Simulation summary

r2SCAN run on Ti2ZnN [Cmcm, No. 63] (remark: −2.21 eV on another face) finished: Ead of F using r²SCAN = -1.67 eV
r2SCAN run on Na2Ge2O5 [P21/c] finished: net magnetic moment μ = 0.00 μB/atom